First-principles data

crystal  symmetry  case  method  remark  result
beta-gallium oxide  -  point defect Gaᵢ, spin magnetic moments of 0 and 1 μB in charge states +3 and +2, respectively  DD-r²SCAN  one charge is never the lowest (negative U)  transition level ε(+3/+2) measured from the VBM 4.38 eV; transition level ε(+3/+2) measured down from the CBM 1.16 eV
amorphous oxide of Ga and Zn in the atomic ratio 1:1  -  O atom (of a hydroxyl; neighbours Ga at 1.97 Å (which has 5 O), Zn at 2.04 Å (5 O); H at 0.974 Å; 0.97 Å from the defect) at interstitial H (charge -1; as a hydroxyl; nearest metals Ga at 2.4 Å, Zn at 2.4 Å, Ga at 2.7 Å, Ga at 2.8 Å and Ga at 2.8 Å)  HSE06 ΔSCF on r²SCAN geometries  a learned potential made the glass; metals trap two of the electrons, and in HSE06 such forms are almost never as stable as charge +1; includes a lasting rearrangement of the glass; without the cell's charged background, about 0.2 eV higher per unit of positive charge  EB(O 1s) − ⟨EB(O 1s, defect-free film)⟩ 0.67 eV
amorphous InGaZnO4 of low density (4.75 g/cm³)  -  Zn atom (neighbours O at 1.84, 1.90 and 1.95 Å; nearest metal In at 2.89 Å; 2.28 Å from the defect) at an O vacancy (charge +2; the missing O was bonded to 1 In, 1 Ga and 1 Zn; nearest metals Zn at 2.3 Å, In at 3.3 Å, Ga at 3.3 Å and In at 3.6 Å)  HSE06 on r²SCAN geometries  such values missed their lab check; a learned potential made the glass  ⁶⁷Zn C_Q 52.9 MHz; EFG asymmetry parameter η 0.49
CH₃C adlayer on the Mo(110) surface  -  surface cell area 1.12 nm²  optB88-vdW//rev-vdW-DF2  -  average formation energy per adsorbed species at 0.9 per square nanometre, relative to CH₄ and H₂ in the gas phase 0.74 eV; average formation energy per adsorbed species at 1.8 per square nanometre, relative to CH₄ and H₂ in the gas phase 0.72 eV; average formation energy per adsorbed species at 3.6 per square nanometre, relative to CH₄ and H₂ in the gas phase 0.71 eV; average formation energy per adsorbed species at 5.3 per square nanometre, relative to CH₄ and H₂ in the gas phase 0.83 eV; average formation energy per adsorbed species at 7.1 per square nanometre, relative to CH₄ and H₂ in the gas phase 0.90 eV; average formation energy per adsorbed species at 8.0 per square nanometre, relative to CH₄ and H₂ in the gas phase 1.03 eV
product complex of the gas-phase ligand exchange MoOF4 + SiH3N(CH3)2 → MoO(N(CH3)2)F3 + SiH3F  -  spin-zero state  PW6B95-D3(BJ)//ωB97X-D3(BJ)  not checked against measurements  ΔH_298 with respect to the isolated reactants -111.1 kJ mol⁻¹
tetragonal (P4mm) BaTiO₃(001) sandwiched between short-circuited V(001) electrodes  -  16 cation planes thick, ending in TiO2 below and BaO above, bcc V strained to fit the film, abrupt single-domain model, polarized away from the top interface, reached by spontaneous reversal from the opposite polarity  PBEsol with a finer k-mesh on r²SCAN+rVV10 geometries  the same calculation in HSE06 missed its lab check; the electrode is strained by up to 5.9%; carriers spilled into the film in r2SCAN+rVV10, so barriers and fields reflect a pinned band edge, not the interface  Schottky barrier for electrons ΦBn (P away from the contact) -0.44 eV; electron barrier height for polarization directed toward the interface 0.02 eV; p-type Schottky barrier with polarisation pointing away from the interface 2.27 eV; hole injection barrier at the electrode to which the polarization points 1.81 eV
β-silicon nitride  P6₃/m  O_N-V_N associate, defect charge -1, electron spin 1/2, sites N (CN 3, ⟨N–Si⟩ = 1.73 Å) and N (CN 3, ⟨N–Si⟩ = 1.74 Å), point symmetry close to Cs  PBEsol on HSE06 geometries  -  combined contribution of all nitrogen atoms to the net spin magnetisation 0.26 electrons; combined contribution of all oxygen atoms to the net spin magnetisation 0.03 electrons; combined contribution of all silicon atoms to the net spin magnetisation 0.71 electrons
Ru(0001), with a quarter layer of O in hcp hollows (2×2)  -  Cl atom (bonded to Si; one of 2 alike) of intact adsorbed Si(nPr)Cl3, coverage 0.99 per nm²  r²SCAN ΔSCF on r²SCAN+rVV10 geometries  its lab check passed, but had no case like this; at best metastable, as a reacted form is lower; the hole is probably overscreened in this small cell; a charge-transfer final state, so the main line may lie higher  binding energy of the Cl 2p3/2 photoemission line (zero at the Fermi level, calibrated using one measured line) 200.42 eV
the gas-phase oxidative addition Ru(CH2CHCHCH2)(CO)2 + HCl → RuH(CH2CHCHCH2)Cl(CO)2  -  -  ωB97X-D3(BJ)  a species has a lower, rearranged form; the path may end in a higher isomer of the product  Hirshfeld partial charge on Ru in the reaction product 0.31 e
W (110), bare  -  bis(tert-butylimido)bis(dimethylamido)molybdenum adsorbed on a full inhibitor layer of ethanol (bound by EtOH → C2H5O* + ½ H2; 6.7 per nm²), 1.48 nm² supercell  transition-state theory on rev-vdW-DF2//r²SCAN+rVV10  not checked against measurements; with estimated vibrations  log10 of the rate constant for non-dissociative desorption in s⁻¹ at 150 °C 12.6
silicon (Si)  Fd-3m  ordered substitutional alloy with Al occupying 1/16 of the Si sites, neutral Si₁₅Al supercell, space group F-43m, uniaxial tension along [111], all other stress components relaxed  GGA-PBEsol  -  true stress in tension at 1% strain 1.14 GPa; true stress in tension at 2.5% strain 3.01 GPa; true stress in tension at 5% strain 6.37 GPa; true stress in tension at 7.5% strain 9.87 GPa; true stress in tension at 10% strain 13.1 GPa; true stress in tension at 12.5% strain 15.9 GPa
amorphous HfO2 with 6.7 OH per nm²  -  tetrakis(dimethylamido)hafnium adsorbed on a full inhibitor layer of ethanethiol (bound by EtSH + OH* → C2H5S* + H2O; 3.3 per nm²), less one molecule per cell,, 1.19 nm² cell  transition-state theory on r²SCAN+rVV10  not checked against measurements; one patch of a glass that a learned potential made; with estimated vibrations  kB T² d ln k_des/dT for molecular desorption at 250 °C 1.14 eV; log10 of the prefactor of molecular desorption in s⁻¹ at 250 °C 19.1; log10 of the rate constant for non-dissociative desorption in s⁻¹ at 150 °C 5.5; log10 of the rate constant for non-dissociative desorption in s⁻¹ at 250 °C 8.1; log10 of the rate constant for non-dissociative desorption in s⁻¹ at 350 °C 9.9
an isolated pair of neutral Ne and Nb atoms  -  lowest electronic state found, spin-unrestricted  scalar-relativistic MP2  unlike r2SCAN's  Nα − Nβ at R = 1.4 Å 3; Nα − Nβ at R = 1.5 Å 3
the reaction SiH2CH3* → SiHCH3* + H* on Si-terminated Mo5Si3(110)  -  -  r²SCAN+rVV10//rev-vdW-DF2  the same calculation in rev-vdW-DF2 missed its lab check; the barrier may be too low, as DFT didn't follow the whole path  intrinsic activation energy of the surface step, from the adsorbed reactant 0.60 eV
niobium (Nb)  Im-3m  Re substituting for Nb at the unstable stacking fault for 1/2[1-11] slip on (110)  RPBE on r²SCAN geometries  not checked against measurements  E_seg at the site nearest the fault plane, negative for binding 0.316 eV; segregation energy at the lowest-energy site near the fault (negative = bound) -0.004 eV
fluorinated wurtzite ZnO(10-10), with 11.9 F per nm²  -  ligand transfer F* + SiCl(CH3)3 → Cl* + SiF(CH3)3, which hands Cl to a top Zn atom (originally bonded to 4 F and 1 O), 1.34 nm² cell  transition-state theory on ωB97M-V//r²SCAN+rVV10  r2SCAN+rVV10 missed its lab check on barriers; the surface is metastable, as it has a lower form  log10 of the rate constant (s⁻¹) from the adsorbed state at 150 °C 4.7; log10 of the rate constant (s⁻¹) from the adsorbed state at 250 °C 6.2; log10 of the rate constant (s⁻¹) from the adsorbed state at 350 °C 7.2